ordered Ga0.5Al0.5Sb0.5As0.5 (I212121, orthorhombic); PBEsol+D3 (remark: doubtful: it includes the strain energy of another functional's geometry); mixing energy relative to GaAlSb2 and GaAlAs2 in the P-4m2 structure: 12.54 meV atom⁻¹
ordered Ga0.5Al0.5Sb0.25As0.75 (Fmm2, orthorhombic); DFT (LDA) (remark: doubtful: it includes the strain energy of another functional's geometry); mixing energy relative to GaAlSb2 and GaAlAs2 in the P-4m2 structure: 17.34 meV atom⁻¹